Relaxed structures from a DFT study of these cases:
- bis(ethylcyclopentadienyl)ruthenium adsorbed on a full inhibitor layer of octylphosphonic acid (bound by OctPO3H2 + OH* → PC8H18O3* + H2O; 4.1 per nm²) on amorphous SiO2 with 4.1 OH per nm²
- the reaction [C8H17O3P]H* + Ru(EtCp)2 → [C8H17O3P]Ru(EtCp)* + EtCpH (Ru(EtCp)2 = bis(ethylcyclopentadienyl)ruthenium) at a full inhibitor layer of octylphosphonic acid (bound by OctPO3H2 + OH* → PC8H18O3* + H2O; 4.1 per nm²) on amorphous SiO2 with 4.1 OH per nm²
- bis(ethylcyclopentadienyl)ruthenium adsorbed on a full inhibitor layer of octylphosphonic acid (bound by OctPO3H2 + OH* → PC8H18O3* + H2O; 4.1 per nm²), less one molecule per cell, on amorphous SiO2 with 4.1 OH per nm²
- the reaction [C8H17O3P]H* + Ru(EtCp)2 → [C8H17O3P]Ru(EtCp)* + EtCpH (Ru(EtCp)2 = bis(ethylcyclopentadienyl)ruthenium) at a full inhibitor layer of octylphosphonic acid (bound by OctPO3H2 + OH* → PC8H18O3* + H2O; 4.1 per nm²), less one molecule per cell, on amorphous SiO2 with 4.1 OH per nm²
- the reaction O-H* + Ru(EtCp)2 → O-Ru(EtCp)* + EtCpH (Ru(EtCp)2 = bis(ethylcyclopentadienyl)ruthenium) at a full inhibitor layer of octylphosphonic acid (bound by OctPO3H2 + OH* → PC8H18O3* + H2O; 4.1 per nm²), less one molecule per cell, on amorphous SiO2 with 4.1 OH per nm²

They can include metastable forms and reference structures, such as a clean host or a free molecule. Learned potentials proposed many of the starting structures, and made any amorphous part.

A slab (C54H115O70P5RuSi29), relaxed in r2SCAN+rVV10 with the first 34 atoms held:
274
Lattice="12.0481 0 0 -0.1842 12.0409 0 0 0 37.5" pbc="T T F"
H 6.495 8.504 6
H 1.397 2.37 6.221
H 5.891 4.253 6.189
H 11.44 11.547 6.236
O 0.269 11.591 6.618
O 0.771 2.226 6.933
O 8.161 3.645 7.092
H 10.633 4.226 7.212
Si 6.606 3.958 7.436
Si 6.571 8.685 7.449
Si 0.771 0.764 7.654
O 7.192 10.182 7.744
H 2.94 4.14 7.884
Si 9.444 3.98 8.027
O 5.941 2.668 8.148
O 7.549 7.546 8.092
O 5.076 8.57 8.086
O 2.237 0.405 8.21
O 6.488 5.182 8.481
O 9.145 0.083 8.704
O 11.695 0.874 8.784
O 9.067 5.368 8.81
O 3.884 10.753 8.875
O 9.703 2.679 8.951
Si 7.654 6.183 8.968
Si 7.948 10.878 9.001
Si 3.326 0.06 9.347
Si 10.2 1.178 9.301
Si 4.285 9.267 9.312
O 8.806 9.659 9.647
O 2.968 8.441 9.835
O 6.863 11.426 10.101
O 5.329 9.28 10.562
O 2.308 11.819 10.685
Si 2.992 4.291 9.328
O 2.942 5.882 9.489
O 4.472 1.17 9.666
Si 5.36 2.529 9.684
O 4.374 3.762 9.977
O 1.79 3.544 10.121
O 7.337 6.433 10.542
Si 2.83 7.029 10.589
O 10.28 1.068 10.904
O 6.475 2.655 10.891
Si 9.221 9.466 11.2
O 1.39 6.858 11.316
O 10.73 9.961 11.4
O 11.703 3.232 11.503
Si 1.271 3.299 11.639
O 4.135 7.021 11.568
O 9.003 3.17 11.75
O 8.997 7.973 11.742
Si 7.116 11.46 11.698
Si 10.413 2.353 11.893
Si 4.949 8.399 11.908
Si 7.653 7.086 11.988
Si 2.006 0.304 12.128
O 7.819 0.867 12.146
Si 7.575 2.463 12.083
O 8.263 10.415 12.08
O 1.962 1.933 12.218
O 0.308 11.847 12.282
O 6.397 8.013 12.503
O 1.626 4.591 12.572
Si 1.104 6.12 12.74
Si 11.465 10.584 12.691
O 5.86 11.093 12.658
O 3.903 9.213 12.846
O 7.903 6.058 13.195
O 0.34 9.363 13.206
O 11.607 6.158 13.275
O 2.717 11.602 13.271
O 10.661 1.833 13.386
O 7.295 2.819 13.672
O 1.862 7.126 13.787
O 10.398 11.183 13.766
Si 3.301 10.242 13.944
Si 1.094 8.47 14.324
Si 5.902 11.193 14.283
Si 10.382 0.629 14.424
O 4.033 4.698 14.527
O 6.235 0.687 14.65
Si 11.049 6.627 14.746
H 3.126 4.457 14.838
Si 7.878 6.373 14.824
O 9.51 6.989 14.777
O 7.18 10.298 14.81
O 8.841 0.869 14.892
Si 7.461 1.708 14.864
O 6.19 5.827 14.878
O 2.231 9.469 14.9
O 4.541 10.627 14.909
O -0.087 7.899 15.282
H 9.82 9.826 15.356
O 1.488 4.164 15.453
H 4.188 7.649 15.532
O 7.322 7.874 15.464
O 11.425 0.681 15.638
P 4.926 5.387 15.616
O 11.34 5.445 15.843
P 7.613 9.305 15.929
H 11.567 1.562 16.041
O 8.305 5.238 15.979
H 2.974 6.57 16.197
C 4.04 6.825 16.236
C 9.331 9.552 16.291
O 7.241 2.251 16.402
P 0.348 4.393 16.362
H 9.715 8.566 16.542
O 11.49 3.131 16.606
O 5.192 4.447 16.78
H 11.713 10.716 16.763
H 4.903 2.889 17.048
H 10.595 3.405 17.072
O 6.738 9.556 17.172
H 9.376 11.549 17.154
O 4.935 1.92 17.318
H 6.556 10.562 17.346
C 9.676 10.531 17.416
O 6.357 12.003 17.382
P 6.41 1.438 17.51
P 8.567 5.083 17.513
H 6.366 4.793 17.625
H 10.227 6.758 17.587
H 3.9 9.299 17.638
C 4.444 7.215 17.655
H 5.509 7.456 17.68
C 11.178 10.482 17.686
O 9.424 3.892 17.783
C 0.823 4.914 18.006
H 1.299 5.899 17.96
H 2.571 8.22 18.014
H 11.463 9.459 17.962
H 1.509 12.035 18.032
H 8.645 7.404 18.053
H 2.735 3.931 18.17
O 7.173 5.057 18.211
C 9.331 6.562 18.183
C 3.64 8.394 18.199
H 4.314 6.345 18.306
H 9.122 10.266 18.323
H 1.366 2.861 18.417
H 11.42 0.406 18.559
C 1.747 3.863 18.638
H 11.949 5.016 18.589
H 9.079 1.75 18.685
C 11.627 11.445 18.775
H 1.514 10.499 18.871
C 1.099 11.515 18.906
C 6.975 1.995 19.102
H 6.893 3.083 19.127
H 11.641 7.382 19.403
H 5.795 9.516 19.429
H 3.462 1.262 19.492
C 8.383 1.556 19.504
H 8.397 0.479 19.694
C 9.73 6.441 19.66
H 10.339 8.5 19.738
C 3.863 8.626 19.694
H 11.182 11.149 19.736
H 6.23 1.602 19.805
H 3.132 5.735 19.834
H 10.155 5.45 19.855
H 5.856 7.826 19.881
H 3.627 11.637 19.869
C 10.743 7.521 20.02
H 3.317 9.523 20.007
C 1.883 4.027 20.147
C 5.329 8.77 20.078
H 7.993 9.291 20.072
C 1.75 0.159 20.186
C 3.245 0.469 20.217
H 1.19 1.092 20.327
H 8.839 6.526 20.291
H 3.429 7.798 20.264
H 10.947 2.043 20.415
H 2.575 3.262 20.511
H 8.82 3.396 20.502
H 1.557 6.128 20.488
H 0.917 3.824 20.629
C 2.378 5.408 20.558
C 8.837 2.325 20.739
H 7.697 10.802 20.926
H 1.306 11.567 21.046
C 7.974 9.753 21.061
C 10.222 1.939 21.233
H -0.091 9.534 21.179
H 1.117 8.276 21.289
H 4.461 3.951 21.427
H 5.064 5.595 21.36
H 10.226 0.877 21.512
C 11.146 7.567 21.486
C 5.538 9.159 21.534
H 8.993 9.728 21.457
C 3.729 0.869 21.606
H 4.782 1.162 21.607
H 8.114 2.173 21.552
C 0.175 8.623 21.73
H 5.186 10.189 21.68
H 11.513 6.584 21.809
H 3.154 1.714 21.997
C 4.435 4.914 21.95
C 3.003 5.448 21.952
H 7.263 7.976 22.036
C 6.994 9.039 21.985
H 10.824 3.815 22.105
H 10.258 7.776 22.094
H 4.908 8.532 22.178
H 3.612 0.045 22.316
H 2.994 6.475 22.331
H 0.7 2.208 22.367
C 10.668 2.776 22.427
H 2.39 4.858 22.647
H 6.348 11.768 22.639
H 7.091 9.436 23.001
C 11.931 2.256 23.098
H 11.209 10.743 23.148
H 9.858 2.804 23.165
H 6.016 4.245 23.243
C 0.387 8.988 23.197
C 5.042 4.736 23.339
H 1.327 9.542 23.303
H 8.919 11.261 23.311
C 7.115 0.256 23.377
H 11.763 1.221 23.425
H 5.834 6.742 23.551
H 10.351 9.303 23.665
C 8.29 12.028 23.735
H 0.5 8.075 23.796
C 11.302 9.838 23.763
H 4.408 4.049 23.914
H 0.474 4.131 23.964
H 5.663 1.774 24.147
C 5.21 6.039 24.11
C 6.654 1.347 24.18
H 2.423 2.553 24.213
C 0.326 3.094 24.289
H 4.251 6.526 24.3
C 8.843 0.911 24.761
H 7.661 8.224 24.769
C 1.602 2.569 24.934
C 7.723 1.763 25.04
H 11.566 3.124 25.029
H 5.689 5.868 25.076
H 5.233 9.434 25.119
H 9.808 0.974 25.245
C 11.509 10.23 25.219
H 1.465 1.546 25.293
H 0.366 10.832 25.338
H 8.07 3.815 25.423
Ru 7.018 11.719 25.464
H 10.663 10.808 25.601
H 9.03 8.822 25.694
H 1.914 3.182 25.782
C 7.982 8.52 25.771
H 5.627 3.469 25.857
H 11.618 9.345 25.851
C 5.801 9.962 25.873
C 7.727 2.929 25.977
C 7.158 9.677 26.239
H 8.415 6.465 26.349
C 6.376 3.232 26.613
H 4.358 11.514 26.61
C 7.858 7.327 26.723
C 5.337 11.061 26.663
H 8.476 2.751 26.755
H 6.813 7.033 26.839
H 6.016 2.371 27.178
H 6.448 4.087 27.288
C 7.524 10.612 27.262
C 6.405 11.461 27.528
H 8.242 7.578 27.713
H 8.488 10.659 27.749
H 6.558 0.221 28.251

A slab (C40H97O70P5Si29), relaxed in r2SCAN+rVV10 with the first 34 atoms held:
241
Lattice="12.0481 0 0 -0.1842 12.0409 0 0 0 35" pbc="T T F"
H 6.495 8.504 6
H 1.397 2.37 6.221
H 5.891 4.253 6.189
H 11.44 11.547 6.236
O 0.269 11.591 6.618
O 0.771 2.226 6.933
O 8.161 3.645 7.092
H 10.633 4.226 7.212
Si 6.606 3.958 7.436
Si 6.571 8.685 7.449
Si 0.771 0.764 7.654
O 7.192 10.182 7.743
H 2.94 4.14 7.884
Si 9.444 3.98 8.027
O 5.941 2.668 8.147
O 7.549 7.546 8.092
O 5.076 8.57 8.086
O 2.237 0.405 8.21
O 6.488 5.182 8.481
O 9.145 0.083 8.704
O 11.695 0.874 8.784
O 9.067 5.368 8.81
O 3.884 10.753 8.875
O 9.703 2.679 8.951
Si 7.654 6.183 8.968
Si 7.948 10.878 9.001
Si 3.326 0.06 9.346
Si 10.2 1.178 9.301
Si 4.285 9.267 9.312
O 8.806 9.659 9.647
O 2.968 8.441 9.835
O 6.863 11.426 10.101
O 5.329 9.28 10.562
O 2.308 11.819 10.685
Si 2.993 4.292 9.328
O 2.941 5.883 9.49
O 4.47 1.171 9.666
Si 5.359 2.53 9.683
O 4.374 3.764 9.976
O 1.792 3.545 10.121
O 7.337 6.434 10.542
Si 2.83 7.03 10.591
O 10.281 1.07 10.904
O 6.475 2.657 10.888
Si 9.218 9.466 11.202
O 1.391 6.857 11.321
O 10.727 9.961 11.405
O 11.704 3.237 11.496
Si 1.272 3.301 11.639
O 4.135 7.022 11.569
O 9.004 3.175 11.74
O 8.994 7.972 11.746
Si 7.115 11.462 11.699
Si 10.414 2.359 11.887
Si 4.949 8.4 11.909
Si 7.651 7.084 11.989
Si 2.004 0.305 12.127
O 7.82 0.87 12.141
Si 7.577 2.467 12.076
O 8.26 10.416 12.082
O 1.961 1.934 12.217
O 0.307 11.848 12.275
O 6.397 8.014 12.504
O 1.627 4.59 12.574
Si 1.105 6.119 12.745
Si 11.467 10.585 12.691
O 5.857 11.1 12.659
O 3.905 9.215 12.85
O 7.897 6.051 13.194
O 0.342 9.363 13.206
O 11.607 6.154 13.276
O 2.71 11.601 13.272
O 10.661 1.844 13.381
O 7.3 2.823 13.666
O 1.862 7.124 13.794
O 10.411 11.191 13.774
Si 3.297 10.243 13.947
Si 1.091 8.468 14.326
Si 5.895 11.201 14.285
Si 10.388 0.641 14.42
O 6.234 0.696 14.648
O 3.989 4.768 14.569
Si 11.047 6.62 14.747
Si 7.87 6.361 14.824
O 9.504 6.968 14.78
O 7.165 10.296 14.812
O 8.843 0.862 14.876
Si 7.468 1.709 14.854
H 3.089 4.512 14.898
O 6.182 5.822 14.875
O 2.228 9.468 14.904
O 4.534 10.638 14.912
O -0.095 7.898 15.281
H 9.805 9.796 15.309
O 1.498 4.171 15.469
O 7.315 7.869 15.451
O 11.428 0.718 15.635
P 4.925 5.413 15.644
H 4.308 7.717 15.647
O 11.343 5.443 15.848
P 7.607 9.297 15.92
H 11.568 1.6 16.035
O 8.284 5.229 15.991
H 3.028 6.681 16.252
C 4.106 6.874 16.314
C 9.329 9.538 16.256
O 7.271 2.254 16.393
P 0.367 4.418 16.386
H 9.709 8.553 16.515
O 11.525 3.153 16.669
H 11.725 10.687 16.652
O 5.191 4.451 16.79
H 4.963 2.901 17.102
H 10.621 3.431 17.119
H 9.4 11.544 17.098
O 6.746 9.538 17.176
O 5.008 1.94 17.4
H 6.571 10.542 17.351
C 9.704 10.528 17.36
O 6.393 11.994 17.355
P 6.479 1.428 17.518
P 8.551 5.081 17.525
H 6.35 4.772 17.639
H 10.16 6.794 17.565
C 11.211 10.471 17.592
O 9.439 3.915 17.804
C 4.511 7.184 17.755
H 5.588 7.36 17.803
H 4.013 9.287 17.79
H 1.307 5.983 17.936
H 11.494 9.45 17.873
H 1.602 11.92 17.891
C 0.852 4.991 18.009
H 8.565 7.407 18.026
O 7.164 5.011 18.232
C 9.274 6.587 18.172
H 2.686 8.222 18.215
H 1.512 2.956 18.345
H 2.814 4.13 18.325
C 3.767 8.376 18.349
H 9.171 10.271 18.282
H 11.528 0.411 18.412
H 4.318 6.298 18.368
H 9.22 1.716 18.626
H -0.072 5.094 18.589
C 1.789 3.964 18.673
C 11.696 11.443 18.655
H 1.544 10.425 18.802
C 1.168 11.457 18.786
C 7.125 1.94 19.093
H 7.062 3.029 19.135
H 3.645 1.075 19.33
H 11.539 7.509 19.267
C 8.537 1.471 19.442
H 8.551 0.386 19.569
C 9.69 6.516 19.647
H 5.791 9.826 19.596
H 11.239 11.188 19.622
H 10.226 8.597 19.657
H 6.398 1.552 19.817
H 6.173 8.129 19.818
C 4.06 8.576 19.837
H 3.665 11.442 19.78
H 10.152 5.547 19.862
C 10.678 7.638 19.938
C 1.842 0.139 20.035
H 2.51 6.026 20.018
C 3.355 0.333 20.081
H 1.35 1.116 20.107
C 1.724 4.017 20.195
H 5.023 5.308 20.201
C 5.507 8.932 20.161
H 3.403 9.359 20.233
H 8.807 6.59 20.29
H 7.951 10.257 20.265
H 11.11 1.891 20.363
H 4.419 3.673 20.383
H 3.797 7.662 20.383
H 8.979 3.251 20.538
H 0.685 3.849 20.501
H 2.29 3.169 20.591
C 9.005 2.168 20.715
C 2.259 5.317 20.816
H 0.112 9.586 20.846
C 4.702 4.57 20.947
H 1.175 8.199 20.861
H 1.333 11.62 20.924
C 10.397 1.78 21.189
H 6.651 3.731 21.252
C 7.944 10.396 21.349
H 1.48 5.804 21.41
C 11.194 7.743 21.365
C 0.355 8.677 21.409
C 3.855 0.749 21.458
H 10.414 0.717 21.463
H 4.942 0.864 21.484
H 8.285 1.974 21.522
H 7.463 11.357 21.553
C 3.488 5.104 21.701
H 11.476 6.752 21.742
C 5.733 9.159 21.653
H 8.983 10.465 21.68
H 3.42 1.703 21.77
C 5.886 4.233 21.849
H 6.794 6.194 21.761
H 7.703 8.311 21.809
H 10.959 3.668 22.04
H 10.393 8.105 22.02
C 7.206 9.26 22.044
H 5.208 10.072 21.963
H 3.584 0.007 22.214
H 0.861 1.991 22.217
H 3.743 6.049 22.192
H 5.273 8.336 22.212
C 10.854 2.626 22.372
H 3.227 4.404 22.506
C 6.515 5.451 22.515
H 5.566 3.512 22.611
H 1.805 9.582 22.702
C 0.833 9.082 22.797
H 11.683 10.859 22.849
C 0.113 2.161 23.001
H 10.07 2.637 23.139
H 7.419 5.178 23.064
H 7.285 9.382 23.129
H 5.835 5.932 23.22
H 1.01 8.189 23.411
H 12.006 1.188 23.482
H 0.887 4.096 23.51
C -0.128 10.022 23.519
H 10.972 9.511 23.715
H 2.712 2.403 23.978
C 0.673 3.147 24.017
H 1.365 11.12 24.639
C 1.931 2.637 24.707
H 11.954 3.372 24.767
C 0.443 10.561 24.822
H 1.723 1.721 25.265
H 11.791 11.231 25.325
H 2.337 3.37 25.406
H 0.682 9.748 25.513

A slab (C40H97O70P5Si29), relaxed in r2SCAN+rVV10 with the first 34 atoms held:
241
Lattice="12.0481 0 0 -0.1842 12.0409 0 0 0 35" pbc="T T F"
H 6.495 8.504 6
H 1.397 2.37 6.221
H 5.891 4.253 6.189
H 11.44 11.547 6.236
O 0.269 11.591 6.618
O 0.771 2.226 6.933
O 8.161 3.645 7.092
H 10.633 4.226 7.212
Si 6.606 3.958 7.436
Si 6.571 8.685 7.449
Si 0.771 0.764 7.654
O 7.192 10.182 7.743
H 2.94 4.14 7.884
Si 9.444 3.98 8.027
O 5.941 2.668 8.147
O 7.549 7.546 8.092
O 5.076 8.57 8.086
O 2.237 0.405 8.21
O 6.488 5.182 8.481
O 9.145 0.083 8.704
O 11.695 0.874 8.784
O 9.067 5.368 8.81
O 3.884 10.753 8.875
O 9.703 2.679 8.951
Si 7.654 6.183 8.968
Si 7.948 10.878 9.001
Si 3.326 0.06 9.346
Si 10.2 1.178 9.301
Si 4.285 9.267 9.312
O 8.806 9.659 9.647
O 2.968 8.441 9.835
O 6.863 11.426 10.101
O 5.329 9.28 10.562
O 2.308 11.819 10.685
Si 2.999 4.29 9.324
O 2.964 5.882 9.474
O 4.472 1.168 9.665
Si 5.362 2.526 9.683
O 4.376 3.759 9.979
O 1.792 3.548 10.112
O 7.342 6.431 10.546
Si 2.831 7.024 10.577
O 10.281 1.08 10.909
O 6.476 2.648 10.889
Si 9.22 9.466 11.198
O 1.376 6.839 11.272
O 10.727 9.97 11.387
O 11.699 3.248 11.484
Si 1.267 3.302 11.627
O 4.128 7.019 11.567
O 9.001 7.972 11.743
Si 7.108 11.45 11.702
O 8.993 3.166 11.77
Si 10.415 2.368 11.898
Si 4.946 8.396 11.906
Si 7.656 7.087 11.992
Si 2.006 0.306 12.126
Si 7.563 2.454 12.09
O 8.255 10.404 12.081
O 7.81 0.858 12.154
O 1.952 1.935 12.211
O 0.318 11.834 12.279
O 6.393 8.007 12.504
O 1.629 4.591 12.561
Si 1.094 6.12 12.705
Si 11.435 10.603 12.688
O 5.855 11.068 12.66
O 3.895 9.21 12.841
O 7.924 6.076 13.209
O 11.604 6.146 13.253
O 0.235 9.359 13.272
O 2.717 11.607 13.268
O 10.696 1.886 13.402
O 7.249 2.811 13.672
O 1.854 7.147 13.726
O 10.356 11.26 13.704
Si 3.286 10.239 13.936
Si 1.067 8.452 14.32
Si 5.889 11.149 14.289
Si 10.384 0.675 14.423
O 4.106 4.667 14.396
O 6.253 0.641 14.644
H 3.2 4.408 14.688
Si 7.91 6.366 14.844
Si 11.072 6.558 14.752
O 9.544 6.954 14.813
O 7.113 10.191 14.813
O 8.847 0.93 14.9
Si 7.433 1.708 14.869
O 6.19 5.921 14.879
O 2.201 9.467 14.876
O 4.514 10.619 14.914
H 9.875 9.404 15.14
H 3.819 7.456 15.274
O -0.044 7.804 15.315
O 1.575 4.166 15.46
P 4.919 5.383 15.534
O 7.44 7.845 15.616
O 11.398 0.636 15.666
O 11.338 5.305 15.773
O 8.299 5.144 15.914
H 9.288 10.888 15.865
P 7.707 9.312 15.957
C 9.402 9.816 16.029
H 11.615 1.483 16.102
C 3.918 6.755 16.105
H 2.919 6.343 16.282
O 7.165 2.229 16.408
P 0.438 4.394 16.373
O 5.181 4.434 16.689
O 11.692 3.094 16.763
H 11.278 9.974 16.943
H 4.814 2.857 17
H 10.74 3.326 17.122
H 5.341 8.035 17.057
O 4.842 1.896 17.279
C 4.48 7.437 17.347
H 2.884 8.893 17.344
O 6.976 9.615 17.276
C 10.284 9.653 17.264
O 6.257 11.975 17.341
P 8.57 4.903 17.437
H 6.691 10.612 17.39
P 6.313 1.41 17.492
H 6.36 4.671 17.521
O 9.423 3.696 17.637
H 10.231 6.564 17.605
H 10.384 8.61 17.557
H 3.014 4.724 17.834
H 1.072 6.23 17.76
C 0.914 5.159 17.927
H 4.855 6.679 18.039
O 7.176 4.852 18.132
H 8.66 7.184 18.134
C 3.476 8.333 18.075
H 9.543 11.496 18.083
C 9.342 6.329 18.194
H 0.512 11.358 18.169
H 4.629 10.111 18.418
C 9.851 10.509 18.449
H 2.07 3.414 18.478
C 2.175 4.503 18.496
H 0.068 5.06 18.616
H 2.772 7.704 18.634
H 8.933 1.706 18.705
H 11.813 0.611 18.894
H 8.968 10.069 18.925
H 2.858 0.527 19.044
C 4.162 9.325 19.019
C 6.828 1.925 19.116
C 0.018 11.666 19.097
H 6.711 3.007 19.179
H 5.938 8.143 19.306
H 11.396 7.402 19.383
C 8.241 1.51 19.526
H 4.612 5.181 19.496
C 10.964 10.683 19.479
C 9.755 6.056 19.647
H 3.406 9.826 19.635
H 8.266 0.435 19.729
H 10.273 5.093 19.694
H 11.424 9.712 19.683
H 6.079 1.478 19.781
H 1.889 1.738 19.858
C 2.523 4.964 19.908
C 5.223 8.7 19.919
C 2.338 0.746 19.983
H 2.336 6.042 20.004
H 6.394 10.493 20.049
H 4.186 3.614 20.139
C 3.983 4.687 20.245
C 10.67 7.158 20.169
C 1.045 11.772 20.217
H 10.789 2.228 20.252
H 8.866 5.954 20.278
H 10.089 8.073 20.332
H 1.489 10.782 20.387
H 10.527 11.01 20.429
H 8.581 3.364 20.541
H 1.864 4.477 20.64
H 4.762 7.964 20.592
C 8.703 2.294 20.749
C 6.008 9.721 20.73
H 7.786 8.526 20.78
H 1.046 8.072 20.871
H 4.092 1.542 21.009
C 3.328 0.772 21.139
C 10.153 2.025 21.123
H 6.381 5.777 21.077
H 3.653 11.85 21.235
H 0.525 12.028 21.15
H -0.08 5.849 21.268
H 10.283 0.96 21.354
C 11.453 6.806 21.426
H 5.346 10.24 21.435
C 7.171 9.095 21.489
H 8.453 10.84 21.509
H 8.051 2.07 21.604
H 6.287 4.118 21.631
C 4.402 5.162 21.629
H 0.677 2.624 21.834
C 5.91 5.13 21.829
H 4.047 6.19 21.78
C 0.438 7.875 21.766
H 10.55 3.923 22.049
H -0.076 8.817 21.99
H 2.817 0.968 22.086
H 6.781 8.361 22.204
H 3.059 8.619 22.197
C 8.037 10.115 22.214
C 10.636 2.859 22.301
H 10.775 6.651 22.274
H 3.909 4.558 22.4
C 0.02 2.549 22.712
H 8.272 6.391 22.669
H 1.805 6.511 22.69
H 8.872 9.642 22.736
C 1.371 7.494 22.908
H 1.378 10.35 22.885
H 0.084 1.505 23.044
H 7.455 10.673 22.952
H 8.326 4.688 23.121
C 2.5 8.498 23.134
H 9.972 2.699 23.161
C 6.347 5.568 23.22
H 2.643 3.064 23.437
H 0.55 4.495 23.446
C 7.861 5.648 23.359
H 5.902 6.545 23.445
C 2.023 9.863 23.619
C 0.547 3.462 23.811
H 0.794 7.376 23.834
H 2.863 10.533 23.805
H 3.208 8.084 23.859
H 5.939 4.873 23.963
C 1.944 3.074 24.276
H 8.166 5.928 24.369
H 1.457 9.768 24.549
H 1.945 2.072 24.712
H 11.903 3.443 24.66
H 2.331 3.767 25.025
